Calculated properties

| crystal | space group | system | experiment | method | calculated widest gap near the Fermi level [eV] | calculated gap between filled and empty levels [eV] |
|---|---|---|---|---|---|---|
| Al2O3 (aluminum oxide) | #8 | neutral O vacancy (2-fold site), 30-atom host supercell | undoped Al2O3 (α, R-3c): band gap = 8.8 eV (300 K) | GW (G0W0 from r²SCAN) | 6.432 | 6.432 |